Calculated properties

GGA-PBE gives Al₄GaBN₆ [P3m1, trigonal] a hole effective mass (harmonic mean over directions) of 0.824 m0.

GGA-PBEsol gives an atomically thin sheet of ordered WS₁.₅Se₀.₅ an average distance from each atom to its closest neighbor of 2.418 Å, a vertical distance between the top and bottom atoms of 3.291 Å, an a of 3.177 Å, a unit cell dimension b of 5.498 Å and an average of the 6 shortest interatomic distances from the W site of 2.431 Å.

PW91 gives an atomically thin sheet of NbSe₂ (in-plane uniaxial ε = +1%, ⊥ shortest lattice translation) a density of states within about 0.2 eV of the Fermi energy of 0.921 states/eV per atom.

GGA-PBE gives an atomically thin sheet of GeSb₂Se₄ (remark: doubtful) an ionization energy of 4.86 eV.